DFT results

Crystal & Functional & Remark & BDE at 0 K [eV] \\
\hline
gas-phase dissociation AlH2Me → AlHMe + H & CCSD(T)//ωB97X-D3(BJ) & not checked against measurements & 3.62 \\
cleavage of the LuCl–Cl bond in gas-phase LuCl$_2$ & PBE0-D3(BJ)//ωB97X-D3(BJ) & not checked against measurements & 4.55 \\